| formula | symmetry | case | method | remark | formation enthalpy [eV per atom] | experiment |
|---|---|---|---|---|---|---|
| Ni₃CoB₂ | Fmm2 | - | GGA-PBEsol | - | -0.33 | - |
| LaCoGeN | P4/nmm | - | GGA-PBEsol | - | -0.89 | - |
| Mg2LaPt | Cmcm | - | PET-OMAD-S (machine-learned potential) | - | -0.68 | - |
| CdPb₂S₂Se | P1 | - | GAM | doubtful: it includes the strain energy of another functional's geometry | -0.40 | - |
| PdMg₂O₄ | Cmmm | - | GGA-PBEsol | - | -1.83 | - |
| ordered PtSe₁.₄Te₀.₆ | Cm | freestanding sheet, 1L | mBEEF | doubtful: it includes the strain energy of another functional's geometry | -0.42 | - |
| TaSn3S2Se6 | P2/m | - | DFT-LDA | doubtful: it includes the strain energy of another functional's geometry | -0.47 | - |
| Sc3AsTe | P21/m | - | DFT-LDA | doubtful: it includes the strain energy of another functional's geometry | -1.12 | - |
| CaS2C2O6F6 | R-3 | sheet, 1 layer | r²SCAN+D4 | doubtful: it includes the strain energy of another functional's geometry | -1.87 | - |
| ZnAg₂CaF₈ | C2/m | - | r²SCAN | - | -2.28 | - |
| Al₃Fe₂Si | Fd3̄m | - | DFT-LDA | doubtful: it includes the strain energy of another functional's geometry | -0.51 | - |
| Sn₆Fe₄Mg | I4̄2m | - | SevenNet-0 (machine-learned potential) | - | -0.09 | - |
| ZnTeO3 | Pnma | - | r²SCAN | - | -1.26 | ZnTeO3 (amorphous): formation enthalpy = -689.6 kJ/mol |
| Co3Ni2Ag | P-6m2 | - | BEEF-vdW | doubtful: it includes the strain energy of another functional's geometry | 0.18 | - |
| Zr₂HfSiC₄ | P3m1 | - | GGA-PBEsol | - | -0.09 | - |
| PtOF₂ | Pca2₁ | freestanding sheet, 1L | r²SCAN+D3(BJ) | - | -1.05 | - |